Computed values

Task: estimate the HSE06 hybrid DFT result for O interstitial near the amorphous HfO2/amorphous InGa3Zn2O8 interface (d = 0.1 Å from interface 2 (a-HfO2 side), Hf_1O_2 neighbour shell at q = +2, Hf_2In_1 at q = -2) (remark: one site in one model; the glass itself may hold the carrier; this method missed its lab check).
Answer: transition level above valence band of amorphous HfO2 (+1/0) 0.61 eV and transition level below conduction band of amorphous HfO2 (+1/0) 4.94 eV

Q: What does LAK ΔSCF on r2SCAN geometries give for a Ga atom (with a share of the trapped electrons; neighbours O at 1.81, 1.91 and 1.95 Å; nearest metal In at 2.57 Å; 3.46 Å from the defect) at interstitial H (charge -1; as a hydroxyl; nearest metals Ga at 2.3 Å, Zn at 2.5 Å, Zn at 2.8 Å, Ga at 2.9 Å and In at 2.9 Å) in amorphous In-Ga-Zn oxide (In:Ga:Zn = 2:3:1) (remark: not checked against measurements; a learned potential made the glass; it may ionize in a larger cell; metals trap two of the electrons, and in HSE06 such forms are almost never as stable as charge +1; without the cell's charged background, about 0.2 eV higher per unit of positive charge)?
A: The core-level Ga 2p binding-energy shift (relative to its element's mean in the defect-free film) is -1.03 eV.

Task: estimate the HSE06//r2SCAN+rVV10 result for the reaction 1/2 Cl2(g) → Cl(surface) on initially bare In0.5Ga0.5As(110), after adsorbing 2.7 Cl per nm² (1.46 nm² cell) (remark: r2SCAN+rVV10 missed its lab check on metals; a rebuilt layer, which a real surface needn't reach; the alloy is an ordered stand-in).
Answer: mean reaction energy (from zero up to this coverage) -1.80 eV and mean reaction energy (from 1.4 per nm² up to this coverage) -2.07 eV

Q: What does r2SCAN+rVV10 give for F2/α-cristobalite SiO2(101) with 4.9 F nm⁻² (molecular adsorbate, areal density 0.61 nm⁻²)?
A: The shortest nonbonded distance from adsorbate F to surface F is 2.60 Å and the largest change in F-F bond length on adsorption is 0.003 Å.

Q: What does RPBE give for O diffusion along the coincidence interface of Ir(111) with TiN(001) (16:11 surface unit cells, twist angle 4.3°, in-plane strain in TiN of 3.6% and 0.3%) (remark: the same calculation in r2SCAN missed its lab check; an idealized interface)?
A: The migration barrier of the interstitial O (along [-101]) is 1.43 eV and the migration barrier of the interstitial O (along [1-21]) is 1.43 eV.

Q: What does HSE06 hybrid DFT give for substitutional Si on an Al site near the amorphous Al2O3/amorphous SiO2 interface (4-coordinated site (all O) in amorphous Al2O3, 0.1 Å away from interface 2) (remark: one site in one model; one charge is only metastable; the glass itself may hold the carrier; this method missed its lab check)?
A: The transition level above valence band of amorphous Al2O3 (+1/0) is 5.56 eV, the transition level below conduction band of amorphous Al2O3 (+1/0) is -0.12 eV, the transition level above valence band of amorphous SiO2 (+1/0) is 6.04 eV and the transition level below conduction band of amorphous SiO2 (+1/0) is 1.43 eV.

Q: What does DFT (PBEsol) give for the band of the Hf-O stretch of O bonded to C and Hf (mixed with the O-C stretch of CH3 bonded to O; 2 modes per cell) at the reacting site after the step Si-H* + Hf(OMe)4 → Si-Hf(OMe)3* + MeOH on Si(100)-(2×1):H with one H bonded to each Si of every dimer (1.2 nm² surface cell) (remark: the product may have lower forms)?
A: The mean length of the stretching bonds is 1.902 Å.

Q: What does transition-state theory on r2SCAN+rVV10 give for the etch step (*N)(*O)2SiF + HF(g) → (*N)(*O)SiF2 + *OH (HF breaking the Si-O back bond) on amorphous Si2N2O surface bearing 1.7 NH2 groups, 3.4 OH groups and 3.4 NH groups per square nanometer (at the Si initially bonded to F (1.59 Å), O (1.62 Å), O (1.62 Å) and N (1.70 Å), breaking its 1.62 Å bond, 1.18 nm² cell) (remark: this method missed its lab check on barriers; a higher saddle may lie on the way; its edge-sharing tetrahedra may be unusually reactive; one patch of a glass that a learned potential made; one site of one small amorphous model; the surface is metastable, as it has a lower form)?
A: The log10 of the rate of crossing the barrier in s⁻¹ (from the gas at 1 Torr, per free site, 250 °C) is -0.1, the log10 of the rate of crossing the barrier in s⁻¹ (from the gas at 1 Torr, per free site, 600 °C) is 1.0, the log10 of the rate constant of crossing the barrier in s⁻¹ (from the adsorbed state, 25 °C) is -5.4, the log10 of the rate constant of crossing the barrier in s⁻¹ (from the adsorbed state, 250 °C) is 2.4 and the log10 of the rate constant of crossing the barrier in s⁻¹ (from the adsorbed state, 600 °C) is 6.6.